antifluorite Na2Se [Fm-3m] (+2% biaxial strain in the (110) plane, other dimensions held) was studied in HSE06@PBE, where its computed VBM–CBM gap equals 2.80 eV.
yttrium zinc oxide (Y2ZnO4) [R3m, rhombohedral] was studied in LDA (VWN), where its computed VBM–CBM gap equals 2.17 eV.
WMoS3Se [P3m1, trigonal] (biaxially strained by +2% in the (0001) plane, cell otherwise fixed) was studied in GW (G₀W₀@PBEsol), where its computed VBM–CBM gap equals 1.12 eV.
Within LDA, L11 PtCu [R-3m, rhombohedral] (under biaxial strain of +1% in the (0001) plane) is found to have a computed VBM–CBM gap of 0.00 eV.
Ge3SiO8 [P2, monoclinic] (under biaxial strain of -2.25% in the (100) plane) was studied in HSE06@PBE, where its computed VBM–CBM gap equals 4.96 eV.
Within PBE0@PBE, Al4PAs2Sb [Pmm2] is found to have a computed VBM–CBM gap of 2.07 eV.
Within LDA, FePd [R-3m] (-3% biaxial strain in the (10-10) plane) is found to have a computed VBM–CBM gap of 0.00 eV.
Within rVV10, TiPBr [P-6m2, hexagonal] (biaxially strained by +1.5% in the (0001) plane, cell otherwise fixed) is found to have a computed VBM–CBM gap of 0.00 eV.